Calculated properties

With LDA (VWN), we obtain for Al4PAs2Sb in Pmm2, No. 25 (ε_[100] = +2.4%, uniaxial) a computed bandgap energy of 0.73 eV.